Simulation summary

ordered Ga0.2Al0.8Sb0.4As0.6 [I-4m2] by r²SCAN+D3(BJ) -> hole mass (harmonic mean over directions) 0.232 m_e
TeAsBr [C2/m] by DFT (LDA) (remark: doubtful) -> hole mass (harmonic mean over directions) 0.786 m_e